Simulation summary

[HSE06 + transition-state theory with r²SCAN prefactors] interstitial H in non-crystalline In-Hf oxide of metal ratio In:Hf = 5:1, 155-atom supercell, sample 3 (remark: a learned potential made the glass; the activation energy is too high, to judge by measurements on In-Ga-Zn oxides): Arrhenius E_a of defect diffusivity D, charge +1, 100–400 °C = 1.15 eV, base-10 logarithm of the diffusivity prefactor D_0 in cm²/s in the +1 charge state, 100–400 °C = -1.4
[DFT (r2SCAN)] amorphous In-Ga mixed oxide with a molar In-to-Ga ratio of 2:1, metal with the most spin at an O vacancy (charge +1) (remark: not checked against measurements; a learned potential made the glass; this method's Ga and In couplings were 30 to 70% too small in two measured radicals; the isotropic part lacks core polarization; such forms are almost never the stable ones; most sites may ionize in a larger cell; some sites ionize in HSE06): site-averaged isotropic hyperfine coupling constant of ⁶⁹Ga over 7 sites where that is Ga = 1698 MHz, minimum isotropic hyperfine coupling constant of ⁶⁹Ga over 7 sites where that is Ga = 1161 MHz, highest isotropic hyperfine constant a_iso for ⁶⁹Ga of 7 sites where that is Ga = 2562 MHz, 1σ scatter of the ⁶⁹Ga Fermi contact term A_iso across 7 sites where that is Ga = 507 MHz
[TASK on r²SCAN geometries] In₂O₃ (cubic, Ia-3) with a substitutional Se content of 9.5×10²⁰/cm³ (3.12% of In lattice sites), periodic neutral impurity centers of point group 1, first coordination shell of 6 O, pristine r2SCAN lattice vectors, non-SOC calculation (remark: the same calculation in HSE06 missed its lab check; another form is close in energy, and other methods may prefer it): Moss–Burstein shift from rigid-band filling of the pure host to the same electron concentration = 1.128 eV, rigid-band electron optical effective mass of the undoped host at equal carrier density = 0.397 m_e, rigid-band unscreened plasma energy of the pristine host at equal electron density = 1.82 eV
[DFT (r2SCAN)] amorphous Ga-Zn mixed oxide with a molar Ga-to-Zn ratio of 1:1, Zn atom (bonded to 4 O; 2.94 Å from the defect) at interstitial H (charge +1; as a hydroxyl; nearest metals Ga at 2.4 Å, Ga at 2.5 Å, Ga at 2.6 Å, Zn at 2.9 Å and Zn at 3.1 Å) (remark: not checked against measurements; a learned potential made the glass; includes a lasting rearrangement of the glass; without the cell's charged background, about 0.2 eV higher per unit of positive charge; with the core hole its sign may differ): initial-state chemical shift of the Zn 1s binding energy from its mean in the defect-free film = -0.28 eV, change in the atom's initial-state Zn 1s binding energy on introducing the defect = 0.02 eV
[hybrid DFT (HSE06)] monoclinic HfO₂, Ca_Hf-Zr_Hf, charge -1, spin 1/2, about C1 symmetry, nucleus: Hf with 7 O at 2.03 to 2.27 Å, 3.99 Å from the atom with the most spin (remark: this charge is never the stable one; the isotropic part lacks core polarization): isotropic hyperfine coupling constant of ¹⁷⁷Hf = 8.28 MHz, ¹⁷⁷Hf anisotropic hyperfine parameter b (A∥ = a + 2b) = 3.38 MHz
[TASK] extra O atom at an interstitial site near the amorphous HfO₂/amorphous In₂O₃ interface, in amorphous HfO₂, 0.3 Å away from interface 2, relaxed coordination 1 × Hf + 2 × O in charge state +2 and 3 × Hf in charge state -2 (remark: one site in one model; a metastable level in HSE06; the glass itself may hold the carrier; includes a wider rearrangement of the stack; not converged with the cell's size; its depth differs with its charge; the same calculation in HSE06 missed its lab check): (-1/-2) charge transition level above the VBM of amorphous In₂O₃ = 0.82 eV
[r²SCAN+rVV10] a free-standing (001) film of 6 cation layers cut from monoclinic (P21/c) ZrO2, 2×1 cell, bare, doped with 1 N for O and 1 F for O per 54 Å² cell, dopants in the second cation layer (remark: not checked against measurements): layer-resolved mean bond-vector change on doping, cation layer 1 from the dopant side = 0.03 angstrom, layer-resolved mean bond-vector change on doping, cation layer 2 from the dopant side = 0.11 angstrom, layer-resolved mean bond-vector change on doping, cation layer 3 from the dopant side = 0.09 angstrom, layer-resolved mean bond-vector change on doping, cation layer 4 from the dopant side = 0.03 angstrom, layer-resolved mean bond-vector change on doping, cation layer 5 from the dopant side = 0.01 angstrom, layer-resolved mean bond-vector change on doping, cation layer 6 from the dopant side = 0.01 angstrom
[PBEsol on r²SCAN geometries] cubic IrAl [Pm3̄m], vacancy-mediated bismuth diffusion, substituting for Ir, as a complex with a vacant Ir site (remark: not checked against measurements; may not be converged with the cell's size): solute–vacancy binding energy (positive = attractive) = 0.37 eV